[GGA-PBEsol] orthorhombic NaCNS [Pnma, #62], P substituting for S, 1 in 8: net spin magnetization integrated over the cell = 1 μ_B, maximum local spin moment = 0.185 μ_B
[GGA-PBEsol] monoclinic Na2HgF4(0 1 0) surface [C2/m, #12], 6.8 Å film: E_vac − E_VBM = 6.60 eV
[r²SCAN] hexagonal Ni6Ge2Si(10-10) surface [P-62m, #189], 22.2 Å film (remark: doubtful: it includes the strain energy of another functional's geometry): surface energy σ = 1.88 J/m2
[MS-PBEl] tetragonal Ti2V2N [P4/mmm, #123]: density of states within about 0.4 eV of the Fermi energy = 0.856 states/eV per atom